1. Cs2ZnCl4F (space group P4/mmm): SevenNet-l3i5 (machine-learned potential) (remark: doubtful: the cell and its end members may not have kept one structure) energy of mixing from Cs2ZnF5 and Cs2ZnCl5 in the P4/mmm structure -6.672 meV/atom